DFT results

1. chalcopyrite magnesium silicon arsenide [I4̄2d]: PET-OMAD-S (machine-learned potential) bulk modulus 60 GPa
2. LuScN2 [P3m1]: GGA-PBEsol bulk modulus 197 GPa
3. RbKAgNbO4 [I-4]: MACE-MPA-0 (machine-learned potential) bulk modulus 37 GPa
4. TaNb₆Zn [Pm3̄]: MACE-MPA-0 (machine-learned potential) bulk modulus 150 GPa
5. CuInGe2O6 [R3]: SevenNet-0 (machine-learned potential) bulk modulus 143 GPa
6. Ca2CdO3 [Immm]: GGA-PBEsol bulk modulus 123 GPa
7. SrMg₆Ga₂ [P4/mmm]: HSE06 bulk modulus 39 GPa
8. Mg₄S₂SeTe [P4mm]: PET-MAD-S 1.6 (machine-learned potential) bulk modulus 54 GPa
9. LiZrCu₄ [F4̄3m]: PET-OMat-S (machine-learned potential) bulk modulus 107 GPa
10. ZnCd3Se2Te2 [Cmm2]: GGA-PBEsol bulk modulus 49 GPa
11. RbKZn₂As₂ [P3̄m1]: GGA-PBEsol bulk modulus 36 GPa
12. GaAsSe₄ [P4̄2c]: rVV10 bulk modulus 18 GPa
13. NaKO [R3m]: GGA-PBEsol bulk modulus 31 GPa
14. VPd₇ [I4/mmm]: GGA-PBEsol bulk modulus 211 GPa
15. Rb₄Li₄Te₃Se [I4mm]: PET-OMat-S (machine-learned potential) bulk modulus 18 GPa
16. ZrPt₃Si₂ [P6/mmm]: HSE06 bulk modulus 210 GPa